## near-interface oxygen vacancy in a-SiO2/a-InGaZnO4, structural model 2, 1.2 Å into the amorphous InGaZnO4 from interface 1, total charge +1, reaction: H in the O vacancy → the vacancy + H on a nearby anion
r2SCAN results
remark: one path at one site in one model; not checked against measurements
activation barrier in the forward direction: 1.35 eV

## Zr–N bond breaking by HF2⁻(aq) in the Zr(OH)3-NHZr(OH)3 cluster model of an oxidized Zr nitride surface, 3 further explicit waters, etchant at 1 mol/L, a path on which the metal first binds the new group
ωB97M-V/SMD//B3LYP-D4 results
remark: this method missed its lab check; no saddle was found, so a constrained structure stands in for it; includes the metal's uptake of water; the metal may hold too few waters; forms with a further bridge, which can be much lower, were left out
ΔG‡ for Zr-N bond cleavage via TS3 measured from the separated reactants at 25 °C: -149.7 kJ mol⁻¹

## MeSO3H adsorbed on dried amorphous SiO2, with strained, exposed Si and 1.4 free OH per nm², coverage 0.69 per nm², intact
r²SCAN+rVV10 results
remark: one small patch, and a learned potential made the glass; the surface is metastable, as it has a lower form; at best metastable, as a reacted form is lower in r2SCAN+rVV10
net atoms-in-molecules (Bader) charge on the adsorbate: -0.01 e
adsorption-induced vacuum level shift: -0.28 eV

## monoclinic HfZrO4 (#7), point defect N_i, polar orthorhombic phase, Hf and Zr in alternate (001) planes, charge -3, on the O site with 2 Zr at 2.04 to 2.16 Å and 1 Hf at 2.13 Å
r2SCAN results
remark: metastable, as the same atoms form a lower defect
Bader charge of one Hf atom 3.1 Å from the defect center: 2.63 e
Bader charge of one Hf atom 3.2 Å from the defect center: 2.61 e
Bader charge of one Zr atom 3.3 Å from the defect center: 2.66 e
Bader charge of one O atom 3.3 Å from the defect center: -1.29 e
mean Bader charge on 2 O atoms at 3.4 Å from the defect centre: -1.31 e
Bader charge of one O atom 4.1 Å from the defect center: -1.35 e

## polar orthorhombic ZrO2, point defect H_i, with the pure elements as reservoirs
r²SCAN with HSE06 band edges results
remark: a lower state may be missing; not checked against measurements
formation energy with the Fermi level at midgap: 0.12 eV
equilibrium charge state for a mid-gap Fermi level: 1 e

## the aqueous cleavage of the Si-C bond of Si(OSiH3)3-CH3 (a cluster model of a low-k organosilicate) by OH⁻, 3 further explicit waters, etchant at 1 mol/L, associative path
PBE0-D3(BJ)/SMD//B3LYP-D4 results
remark: this method missed its lab check; B3LYP-D4 and ωB97M-V disagree, so the saddle may be misplaced
Δ‡G at 25 °C (greatest increase from the reactants or any preceding local minimum): 141.9 kJ mol⁻¹
log10 of the Eyring rate constant per bond (s⁻¹) at 25 °C and 1 M etchant: -12.1

## hexagonal InP (#186), (0001) intrinsic stacking fault with ...ABABCBCB... stacking
PBEsol on r²SCAN geometries results
change in electron potential energy across the fault in the direction of the cation face: -0.012 eV

## bare Cu(111) slab, F atom (bonded to C; one of 6 alike) of intact adsorbed hexafluoroacetylacetone (enol), coverage 1.14 per nm²
r²SCAN on r²SCAN+rVV10 geometries results
Bader effective charge of fluorine in the ground state: -0.68 e
atoms-in-molecules (AIM) charge on F with the core vacancy present and its charge counted: 0.04 e
ΔN_Bader of the adsorbate (core-hole state minus ground state, overestimates charge transfer): 0.48
initial-state ΔBE(F 1s) range across like atoms (max − min): 0.53 eV

## tetragonal LuPd2Si2 (#139), r2SCAN structure
PBEsol results
ballistic-limit conductance per cross-sectional area, current crossing the (001) plane: 0.841 ×10¹⁵ S/m²
ballistic-limit conductance per cross-sectional area, current crossing the (100) plane: 0.589 ×10¹⁵ S/m²
ballistic-limit conductance per cross-sectional area, current crossing the (110) plane: 0.562 ×10¹⁵ S/m²
ballistic-limit conductance per cross-sectional area, current crossing the (101) plane: 0.644 ×10¹⁵ S/m²
ballistic-limit conductance per cross-sectional area, current crossing the (111) plane: 0.589 ×10¹⁵ S/m²

## gas-phase dissociative electron attachment e⁻ + CoCl2(SMe2) → CoCl2⁻ + Me2S
r²SCAN-D4//ωB97X-D3(BJ) results
remark: not checked against measurements
thermochemical threshold Eth(0 K): -1.44 eV

## gaseous InOBr, name: bromooxoindium
ωB97M-V//ωB97X-D3(BJ) results
E(cation, rearranged minimum) − E(cation, neutral geometry): -0.73 eV
E(anion, optimized) − E(anion, neutral geometry): -1.07 eV

## gas-phase reaction SiMe2(NMe2)2 → SiMe(NMe2)2 + Me
a collision-limit estimate on r²SCAN-D4//PBE0-D3(BJ) results
remark: not checked against measurements
log₁₀ of the upper-bound high-pressure-limit rate coefficient in s⁻¹ at 200 °C: -19.7
log₁₀ of the upper-bound high-pressure-limit rate coefficient in s⁻¹ at 300 °C: -12.9
log₁₀ of the upper-bound high-pressure-limit rate coefficient in s⁻¹ at 400 °C: -8.2

## an isolated pair of neutral Co and Sb atoms, lowest electronic state found, spin-unrestricted
scalar-relativistic LDA results
remark: unlike r2SCAN's
net unpaired electron count at an internuclear distance of 0.45 Å: 0.00
net unpaired electron count at an internuclear distance of 1.4 Å: 0.00
net unpaired electron count at an internuclear distance of 1.6 Å: 0.00
net unpaired electron count at an internuclear distance of 1.8 Å: 0.00
net unpaired electron count at an internuclear distance of 2.2 Å: 2

## amorphous multicomponent oxide with In, Ga and Zn cations in a mole ratio of 2:1:1, O atom (neighbours Zn at 1.92 Å (which has 3 O), In at 2.10 Å (5 O), In at 2.12 Å (6 O); 2.68 Å from the defect) at interstitial H (charge -1; as H on metal; nearest metals Zn at 1.7 Å, Zn at 1.7 Å, In at 2.5 Å, Ga at 3.0 Å and Zn at 3.2 Å)
LAK ΔSCF on r²SCAN geometries results
remark: not checked against measurements; a learned potential made the glass; usually not the lowest form at this charge; without the cell's charged background, about 0.2 eV higher per unit of positive charge
O 1s core-level shift (CLS) from the mean O binding energy in the pristine film: -0.68 eV

## amorphous InGaZnO4 of low density (5.24 g/cm³)
r2SCAN results
remark: a learned potential made the glass
average In–O bond distance: 2.161 angstrom
average Ga–O bond distance: 1.864 angstrom
average Zn–O bond distance: 1.995 angstrom
average CN of In: 5.18
average CN of Ga: 4.11
average CN of Zn: 4.03

## SiF2/Si(100) adsorption system, bare p(2×2) substrate with buckled dimers, coverage 0.85 per nm², intact
r²SCAN+rVV10 results
adsorption-induced vacuum level shift: 0.18 eV

## YF3(010), ligand transfer F* + SiHCl(CH3)2 → Cl* + SiHF(CH3)2, which hands Cl to a top Y atom (originally bonded to 8 F), 1.66 nm² cell
transition-state theory on HSE06-D3(BJ)//r²SCAN+rVV10 results
remark: r2SCAN+rVV10 missed its lab check on barriers
common logarithm of the reaction frequency per free site in s⁻¹ at 150 °C, gas supplied at 1 Torr: -2.1
common logarithm of the reaction frequency per free site in s⁻¹ at 250 °C, gas supplied at 1 Torr: -1.6
common logarithm of the reaction frequency per free site in s⁻¹ at 350 °C, gas supplied at 1 Torr: -1.3
log10 of the rate constant (s⁻¹) from the adsorbed state at 150 °C: 2.9
log10 of the rate constant (s⁻¹) from the adsorbed state at 250 °C: 4.7
log10 of the rate constant (s⁻¹) from the adsorbed state at 350 °C: 5.8

## gas-phase ligand exchange WH2Cp2 + Al(CH3)3 → WH(CH3)Cp2 + AlH(CH3)2
PW6B95-D3(BJ)//ωB97X-D3(BJ) results
remark: not checked against measurements
ΔrH(298 K): 75.7 kJ mol⁻¹

## single Al atom on free-standing monolayer 1H-MoSe2 with a single Mo vacancy, where it lands
r²SCAN+rVV10 results
remark: this method missed its lab check
perpendicular distance from the mid-plane of the sheet: 0.00 angstrom

## junction of two C11b MoSi2(110) leads separated by 11 atomic planes of Ta-terminated NaCl-type TaN(111), listed from the bottom up, matched at 3:7:3 surface cells, strained by up to 3.3%, each crystal's close-packed rows turned from the last one's by 19° then 19°
r2SCAN results
remark: this method missed its lab check; an idealized interface; a lower structure may exist
W_adh of the upper MoSi2 on TaN: 4.73 J/m²

## breaking of the Si–F bond in Si(OH)F2-F by aqueous OH⁻, 3 further explicit waters, etchant at 1 mol/L, associative path
ωB97M-V/C-PCM//B3LYP-D4 results
remark: this method missed its lab check
Gibbs free energy of association of the separated reactants into the reactant complex at 25 °C: -54.6 kJ mol⁻¹
relative Gibbs free energy of TS1 (Si-O bond forming and 2 H transfers, 25 °C, separated reactants set to zero): -6.8 kJ mol⁻¹
Gibbs free energy change for forming the intermediate adduct from the separated reactants at 25 °C: -81.0 kJ mol⁻¹
ΔG_TS2 relative to the free reactants (Si-F breaking, T = 25 °C): -45.7 kJ mol⁻¹
Gibbs energy ΔG of the post-reactive complex relative to the reactants at infinite separation (25 °C): -67.5 kJ mol⁻¹

## transformation of H2O2 plus Si(GeH3)2(OSiH3)2 into H2O plus Si(GeH3)(OGeH3)(OSiH3)2 under aqueous conditions, undissociated molecules at 1 mol/L in pure water, no explicit solvent
LC-ωPBE-D3(BJ)/SMD//B3LYP-D4 results
remark: checked against only a few measurements
ΔG_rxn at 25 °C: -466.8 kJ mol⁻¹

## orthorhombic CaRhIn4 (#51), r2SCAN structure, axes b < c < a
r2SCAN results
ballistic-limit conductance per cross-sectional area, current crossing the (111) plane: 0.292 ×10¹⁵ S/m²

## zinc-blende SiGe (#216), V_Si–Ga_Si, an ordered alloy, net spin 0 μB at charge +1 and 1 μB at charge 0
HSE06 results
remark: the same atoms are lower as another defect; such values missed their lab check
ΔE_rel at q = +1, initial geometry q = 0: 0.10 eV
mean number of phonons emitted (Huang–Rhys factor) on relaxing in charge state +1 from the charge 0 geometry: 10
ħω_eff, charge state q = +1, along the +1/0 configuration coordinate: 10 meV
ΔE_rel at q = 0, initial geometry q = +1: 0.13 eV
mean number of phonons emitted (Huang–Rhys factor) on relaxing in charge state 0 from the charge +1 geometry: 11
ħω_eff, charge state q = 0, along the +1/0 configuration coordinate: 12 meV